DFT results

* AgCu3ZrTe4 in #215: r²SCAN density ρ 6.16 g/cm3, E_compound − E_competing phases 72 meV atom⁻¹, cohesion energy 3.62 eV per atom
* Pb3HS3Br in Cm: r2SCAN+rVV10 calculated band-gap energy 1.40 eV
* Ta4Re2GeB in #123: r²SCAN net magnetization 0.00 μ_B/atom
* V4Zn2O in #123, nonmagnetic calculation: r²SCAN density ρ 6.77 g/cm3, cohesion energy 4.02 eV per atom, DOS(EF) 0.96 per eV per atom
* Zr6OsAs2 in P-62m: r²SCAN V/N 20.0 Å3/atom
* Ti4SnB2Te in #187, nonmagnetic calculation: r²SCAN V/N 16.0 Å3/atom
* Co5Se4 in #99: r²SCAN formation enthalpy -0.14 eV per atom
* K2FeIO6 in #163: r²SCAN formation enthalpy -1.23 eV per atom
* VMoNF5 in #103: HSE06 Heyd–Scuseria–Ernzerhof (HSE06) energy gap Eg 2.32 eV
* Co6Ga5Ge2 in #166: r²SCAN formation enthalpy -0.11 eV per atom
* Fe3SbAs2O12 in #14: r2SCAN+U current spin polarization P (maximized over direction) 0.0 %, largest altermagnetic splitting between spin-up and spin-down bands 0.00 eV, average altermagnetic spin splitting 0.000 eV, energy by which the lowest altermagnetic ordering is favored over its best non-AM competitor -1.0 meV per magnetic atom
* K3CrS4 in #42: r2SCAN+rVV10 formation enthalpy -1.11 eV per atom